Mg2Cd2P2BrCl (C2)
functional: PET-OMAD-S (machine-learned potential)
remark: without LO-TO splitting
highest-frequency Γ mode without LO–TO splitting: 377 cm^-1

cesium sulfide (Cs2S3) (Cmc21), -2% biaxial strain in the (010) plane
functional: PBEsol
remark: without LO-TO splitting
highest-frequency Γ mode without LO–TO splitting: 459 cm^-1

MnPtPdNi intermetallic (Pmmm)
functional: PET-OMat-S (machine-learned potential)
remark: without LO-TO splitting
highest-frequency Γ mode without LO–TO splitting: 233 cm^-1

AlPS4 (P-42c), +0.8% biaxial strain in the (001) plane
functional: PBE+D3(BJ)
remark: without LO-TO splitting
highest-frequency Γ mode without LO–TO splitting: 579 cm^-1

molybdenum zirconium selenide (MoZrSe4) (P-6m2), -1% biaxial strain in the (0001) plane
functional: rev-vdW-DF2
remark: without LO-TO splitting
highest-frequency Γ mode without LO–TO splitting: 323 cm^-1

InGa2P2Sb (I-4m2)
functional: PBEsol
remark: without LO-TO splitting
highest-frequency Γ mode without LO–TO splitting: 329 cm^-1

vanadium gallium aluminum boride (V4GaAlB4) (Cmmm)
functional: MACE-MPA-0 (machine-learned potential)
remark: without LO-TO splitting
highest-frequency Γ mode without LO–TO splitting: 872 cm^-1

Cs2SnI6 (Fm-3m)
functional: PET-MAD-S 1.6 (machine-learned potential)
remark: without LO-TO splitting
highest-frequency Γ mode without LO–TO splitting: 158 cm^-1